Q: What does RPBE//r2SCAN+rVV10 give for the reaction (O)2Hf(C5H5)(NMe2)* + H2O → (O)2Hf(C5H5)(OH)* + HNMe2 (co-reactant's ligand exchange; following O-H* + HfCp(NMe2)3 → O-Hf(C5H5)(NMe2)2* + HNMe2 and then O-H* + O-Hf(C5H5)(NMe2)2* → (O)2Hf(C5H5)(NMe2)* + HNMe2; the grafted Hf is bonded to three O of the surface) on monoclinic HfO2(-111) ALD starting surface with 2.3 terminal hydroxyls and 2.3 bridging hydroxyls (OH) per nm² (1.31 nm² cell) (remark: not checked against measurements)?
A: The precursor-state adsorption energy before reaction (negative = bound) is -0.57 eV, the reaction energy ΔE, separated reactants → separated products is -1.48 eV, the energy change from the separated reactants to the separated products, at the energetically preferred site found is -1.38 eV, the energy of the adsorbed products relative to the separated reactants, before desorption is -1.42 eV and the energy required to desorb the gaseous product is -0.06 eV.

Task: estimate the RPBE//r2SCAN+rVV10 result for the reaction GeH4(g) → GeH3* + H* (dissociative adsorption) at the two atoms of one dimer (bare Si and bare Si) on clean Si(001)-2×1, with one Ge atom just under the site (2.36 nm² cell) (remark: not checked against measurements).
Answer: precursor-state adsorption energy before reaction (negative = bound) -0.05 eV and energy of reaction, from isolated reactants to product -1.81 eV

Task: estimate the HSE06-D3(BJ)//r2SCAN+rVV10 result for the etch step (*Ge)2(*GeH)GeH + HBr(g) → (*Ge)2GeHBr + *GeH2 (HBr breaking the Ge-Ge dimer bond) on H-terminated Ge(100)-(2×1) (one H per dimer atom) (1.28 nm² cell) (remark: not checked against measurements).
Answer: adsorption energy of the pre-reaction complex (negative if exothermic) -0.22 eV and ΔE_rxn from isolated reactants to product -0.79 eV

Q: What does RPBE//r2SCAN+rVV10 give for the reaction NH3(g) → NH2* + H* (dissociative adsorption; NH2 goes to the Si atom and H to the C atom) at an atom of a step's edge and a top atom bonded to it (bare Si and bare C) on 4H-SiC(000-1) with bilayer-height steps and H termination away from the reaction site (2.62 nm² cell) (remark: not checked against measurements)?
A: The precursor-state adsorption energy before reaction (negative = bound) is -0.72 eV and the energy of reaction, from isolated reactants to product is -2.53 eV.

Task: estimate the r2SCAN+rVV10 result for the reaction Si2H6(g) → SiH3* + SiH3* (dissociative adsorption) at two neighbouring rebonded atoms at a step's foot (bare Si and bare Si) on otherwise H-saturated Si(001)(2×1) containing rebonded SB steps (4.73 nm² cell) (remark: not checked against measurements).
Answer: precursor-state adsorption energy before reaction (negative = bound) -0.39 eV and energy of reaction, from isolated reactants to product -2.73 eV

Q: What does r2SCAN+rVV10 give for the etch step CH3Cl(g) → CH3 (on 1 Si) + Cl (on 1 Si) (CH3Cl breaking its C-Cl bond) on pristine NiSi(010) (Pnma, b < a, c) (1.13 nm² cell) (remark: not checked against measurements; the surface is metastable, as it has a lower form)?
A: The adsorption energy of the unreacted molecule (negative = exothermic) is -0.59 eV and the reaction energy referenced to the separated reactants is -3.05 eV.

Task: estimate the HSE06-D3(BJ)//r2SCAN+rVV10 result for the reaction N-H* + Hf(NMe2)4 → N-Hf(NMe2)3* + HNMe2 (first ligand exchange) on AlN(10-10) with adsorbed NH2 (one per top Al) and H (one per top N) (0.93 nm² cell) (remark: not checked against measurements).
Answer: precursor-state adsorption energy before reaction (negative = bound) -1.14 eV, reaction energy ΔE, separated reactants → separated products -0.95 eV, energy change from the separated reactants to the separated products, at the energetically preferred site found -1.07 eV, energy of the adsorbed products relative to the separated reactants, before desorption -1.25 eV and energy required to desorb the gaseous product 0.30 eV

Q: What does HSE06-D3(BJ)//r2SCAN+rVV10 give for the etch step (*O)3Si(OH) + H2O(g) → (*O)2Si(OH)2 + *OH (H2O breaking the Si-O back bond) on hydroxylated (101) surface of α-cristobalite SiO2 with 4.9 single silanol groups nm⁻² (1.63 nm² cell) (remark: not checked against measurements)?
A: The adsorption energy of the unreacted molecule (negative = exothermic) is -0.71 eV, the reaction energy referenced to the separated reactants is 0.38 eV and the reaction energy relative to the separated reactants, at the most favorable site found is -0.05 eV.

Task: estimate the HSE06-D3(BJ)//r2SCAN+rVV10 result for the reaction N-SiH2(NHtBu)* + NH3 → N-SiH2(NH2)* + tBuNH2 (co-reactant's ligand exchange; following N-H* + SiH2(NHtBu)2 → N-SiH2(NHtBu)* + tBuNH2; the grafted Si is bonded to one NH of the surface) on β-Si3N4 (0001) surface with NH2 and NH densities of 6.0 and 6.0 nm⁻², respectively (1.50 nm² cell) (remark: not checked against measurements).
Answer: precursor-state adsorption energy before reaction (negative = bound) -0.38 eV, reaction energy ΔE, separated reactants → separated products 0.11 eV, energy of the adsorbed products relative to the separated reactants, before desorption -0.47 eV and energy required to desorb the gaseous product 0.58 eV

Task: estimate the r2SCAN+rVV10 result for the ligand transfer O* + CCl4 → O-CCl3* + Cl*, which hands Cl to a top Zn atom (originally bonded to 3 O) on clean (10-10)-oriented slab of wurtzite ZnO (1.34 nm² cell) (remark: not checked against measurements).
Answer: adsorption energy of the unreacted molecule (negative = exothermic) -0.82 eV

Q: What does RPBE//r2SCAN+rVV10 give for the reaction Zn(CH3)2(g) → ZnCH3* + CH3* (dissociative adsorption; ZnCH3 goes to the P atom and CH3 to the In atom) at the two atoms of one dimer (bare In and bare P) on bare InP (001) slab with a mixed-dimer 2×4 reconstruction (2.77 nm² cell) (remark: not checked against measurements)?
A: The precursor-state adsorption energy before reaction (negative = bound) is 0.23 eV and the energy of reaction, from isolated reactants to product is -0.59 eV.

Task: estimate the HSE06-D3(BJ)//r2SCAN+rVV10 result for the ligand transfer F* + TiCl4 → Cl* + TiFCl3, which hands Cl to a top Ti atom (originally bonded to 4 O and 2 F) on (101) facet of anatase TiO2, fluorinated with 10.3 F per nm² (1.16 nm² cell) (remark: not checked against measurements).
Answer: adsorption energy of the unreacted molecule (negative = exothermic) -0.55 eV, overall reaction energy, separated reactants to separated products -0.05 eV, ΔE from separated reactants to adsorbed products, prior to desorption -0.56 eV and E_des(product) 0.51 eV